DFT results

gaseous Ta((CH3)3CN)(N(CH3)2)2(CH3O) | ωB97X-D3(BJ) | dipole moment μ 0.84 D
amorphous InGaZnO4 with a surface OH concentration of 6.9 per nm², reaction O-H* + Si2Cl6 → O-Si(SiCl3)Cl2* + HCl (first ligand exchange; SiCl3 = trichlorosilyl), 1.16 nm² cell | transition-state theory on HSE06-D3(BJ)//r2SCAN+rVV10 (remark: r2SCAN+rVV10 missed its lab check on barriers; a barrierless path may exist; a higher saddle may lie on the way; a lower path may exist; a more strongly bound state lies off this path; one patch of a glass that a learned potential made) | log10 k_ads→TS (k in s⁻¹) at 100 °C 2.3 | log10 k_ads→TS (k in s⁻¹) at 200 °C 4.6 | log10 k_ads→TS (k in s⁻¹) at 300 °C 6.1 | log10 k_ads→TS (k in s⁻¹) at 400 °C 7.1
Mo (Im-3m), N-N pair (interstitial N), 108-site supercell, 3.07 Å apart, sharing 2 host neighbours, each N beside 6 Mo | RPBE on rescaled r2SCAN geometries (remark: not checked against measurements; the interaction reaches far, so further shells and periodic images may matter) | Eb (positive if bound) 0.196 eV
glassy GeS2, reaction Ge-S + H2S → Ge-SH + H-S of one molecule with one Ge-S bond, at the bond with the lowest transition state found | r2SCAN on r2SCAN+rVV10 geometries (remark: barely checked against measurements; a learned potential made the glass; probably about 0.2 eV too low, to judge by coupled cluster on molecules; the attacked bond doesn't fully break) | Ea (from the molecule's lowest state next to the bond) 0.82 eV
RhH(PF3)4 adsorbed on Rh(111) already carrying 1.9 PF3 adsorbates per square nanometre, 1.57 nm² cell | rev-vdW-DF2 (remark: this method missed its lab check on clean surfaces) | adsorption energy E_ads (negative = bound) -1.90 eV
Si0.5Ge0.5(100) with each Si–Ge dimer capped by OH at Si and H at Ge, alternating sides along the row, etch step (*GeH)(*Si)2Si(OH) + HBr(g) → (*GeH)(*Si)2SiBr + H2O(g) (HBr replacing OH), at the Si that starts bonded to O at 1.66, Si at 2.35, Si at 2.36 and Ge at 2.47 Å, whose 1.66 Å bond breaks, 1.22 nm² cell | RPBE//r2SCAN+rVV10 (remark: not checked against measurements; one random arrangement of the alloy) | binding energy of the reactant to the surface (negative if bound) -0.09 eV | reaction energy from separated reactants to separated products -0.28 eV | reaction energy from separated reactants to adsorbed products -0.16 eV | E_des of the gaseous product -0.12 eV
bare (010) face of beta-Ga2O3, surface O atom (bonded to Ga, and to Zr of the adsorbate; 1.1 Å above the adsorbate-free surface's top heavy atom) beside reacted ZrCl4 (split into Cl3Zr (on Ga and O) and Cl (on Ga)), coverage 0.73 per nm² | HSE06 ΔSCF on r2SCAN+rVV10 geometries (remark: its lab check passed, but had no case like this; the surface is metastable, as it has a lower form; other products may be lower) | binding energy Eb of the oxygen 1s level with respect to the vacuum level of the surface without adsorbates (calibrated to one measured line) 535.63 eV | O 1s binding energy shift relative to the substrate peak -0.66 eV
3-atom Sn cluster on the β-Si3N4(10-10) surface with NH2 and NH groups at 4.5 and 4.5 per nm², respectively, unreacted with the surface | rev-vdW-DF2 (remark: the same calculation in r2SCAN+rVV10 missed its lab check; may include a change of the surface itself) | energy of the heaped or upright form relative to the flat-lying form 0.16 eV